{"compound": "ThCr2Si2-type SrCo₂Si₂ (103)", "system": "without spin polarization", "method": "r2SCAN meta-GGA", "specific surface energy [J/m²]": 1.36}
{"compound": "CaPb₂O₅ (100)", "space_group": "C2/c", "method": "r2SCAN+rVV10", "specific surface energy [J/m²]": 0.76}
{"compound": "Li₂HfO₃ (131)", "space_group": "C2/c", "method": "r2SCAN meta-GGA", "specific surface energy [J/m²]": 1.05}
{"compound": "CsPt₅GaTe₂ (001)", "space_group": "P4/mmm", "method": "r2SCAN+rVV10", "specific surface energy [J/m²]": 0.42}
{"compound": "RaNi₂As₂ (103)", "space_group": "I4/mmm", "system": "without spin polarization", "method": "r2SCAN meta-GGA", "specific surface energy [J/m²]": 0.57}
{"compound": "CrZrO₅ (001)", "space_group": "P4/n", "system": "without spin polarization", "method": "r2SCAN+rVV10", "specific surface energy [J/m²]": 0.92}
{"compound": "W3B", "space_group": "Cmcm", "system": "(170) surface", "method": "r2SCAN meta-GGA", "specific surface energy [J/m²]": 3.27}
{"compound": "BaLa₂Au₃Ge₃ (0001)", "space_group": "P6̄m2", "method": "DFT (PBE)", "specific surface energy [J/m²]": 0.67}
{"compound": "RePt (101)", "space_group": "Pmma", "method": "DFT (PBE)", "specific surface energy [J/m²]": 2.59}
{"compound": "SnF₄ (111)", "space_group": "Fdd2", "system": "another termination", "method": "r2SCAN+rVV10", "remark": "perhaps lowered by a distortion", "specific surface energy [J/m²]": 0.54}
{"compound": "B2 LiMg", "space_group": "Pm-3m", "system": "(100) surface", "method": "r2SCAN+rVV10", "specific surface energy [J/m²]": 0.75}
{"compound": "LiTh4Sb2Te3", "space_group": "R-3m", "system": "(0001) surface, another cut", "method": "r2SCAN+rVV10", "specific surface energy [J/m²]": 0.44}